Simulation summary

At the HSE12 level, Al₂Co₃Zn in No. 123 shows a theoretical bandgap of 0.00 eV.

According to DFT (r2SCAN), Li2Ga2SSe3 in C2 has an average electron effective mass of 0.30 mₑ.

According to CAM-B3LYP, LuO₂ in No. 12 has a theoretical minimum direct band gap of 9.309 eV.

At the DFT (PBEsol) level, CdHg2ZnTe4 in P-4m2 (-2% biaxial strain in the (110) plane) shows a volume per atom of 32.2 Å³/atom.

At the DFT (PBEsol) level, Al₂Hf₃Nb in No. 164 shows a density of states within about 0.2 eV of the Fermi energy of 0.862 states/eV per atom, an arithmetic mean of the Voigt and Reuss shear moduli of 60.61 GPa, an aggregate Young's modulus Y (VRH) of 157.2 GPa, a C11 of 223.6 GPa, a C12 of 104.0 GPa and a C13 of 72.35 GPa.

According to DFT (r2SCAN), LuNaPo₂ in No. 166 (uniaxially strained by +1.6% along [11-20]) has a lowest optical-branch frequency at the BZ center (negative for an imaginary mode) of 68.48 cm⁻¹, a ⟨ε∞⟩ of 7.700 and a directionally averaged long-wavelength refractive index of 2.775.

At the PET-MAD-S 1.6 (machine-learned potential) level, lithium hydride (LiH) in No. 160 (-3% (0001) biaxial strain) shows a ΔE vs. the undeformed cell of 5.689 meV atom⁻¹ and an average in-plane stress (tensile positive) of -3.992 GPa.

At the DFT (r2SCAN) level, As₂BaMnNi in No. 22 (remark: doubtful) shows a density of states within about 0.4 eV of the Fermi energy of 0.483 states/eV per atom, an electron spin polarization in an energy window around EF of 67.78 % and a largest single-site spin moment (m_max) of 3.689 Bohr magnetons.